DFT results

When ordered In0.5Ga0.5Te [I4/mcm, no. 140] (+2.4% uniaxial strain parallel to [001]) is calculated with HSE03 (remark: doubtful: the step to a band edge, which was taken from another method's bands, may not hold here), the calculated electronic band gap is 0.0 eV.